crystal	space group	case	method	remark	result
α-Al2O3 (0001) (hydroxylated, bridging OH: 15.3 nm⁻²)	-	surface O atom (bonded to H and 2 Al, and to Hf of the adsorbate; donating 2 H bonds to O; 0.1 Å above the adsorbate-free surface's top heavy atom; one of 2 alike) beside the adsorbed product of the step O-H* + Hf(NEt2)4 → O-Hf(NEt2)3* + HNEt2, coverage 0.73 per nm²	r²SCAN on r²SCAN+rVV10 geometries	the product may have lower forms	initial-state Bader charge of O (no core hole) -1.51 e; Bader charge on O in the core-hole state, including the charge of the hole -1.10 e; range (max − min) of O 1s shifts over like atoms in the initial-state approximation 0.21 eV
α-cristobalite SiO2(101) with 4.9 single silanols per nm²	-	O atom (in C2H8HfInO3; bonded to Hf and In; accepting an H bond from O) of the adsorbed product of the step Hf-O-H* + InMe3 → Hf-O-InMe2* + CH4 (earlier: HfCl4 binds at O-H and loses Cl as HCl, then H2O replaces the grafted group's Cl with OH, releasing HCl (three times)), coverage 0.61 per nm²	r²SCAN on r²SCAN+rVV10 geometries	the product may have lower forms	initial-state Bader charge of O (no core hole) -1.28 e; Bader charge on O in the core-hole state, including the charge of the hole -0.76 e; Bader electrons gained by the adsorbate upon core-hole creation (overestimates the charge transfer) 0.19
monoclinic HfO2	P21/c	In on Hf's site next to interstitial H, charge 0, atom: O with 1 H at 0.98 Å, 2 Hf at 2.16 to 2.25 Å and 1 In at 2.22 Å, 1.0 Å from the defect	DFT (r2SCAN)	-	ground-state partial charge on oxygen from Bader analysis -1.32 e; Δq_Bader(O) relative to the pristine bulk -0.03 e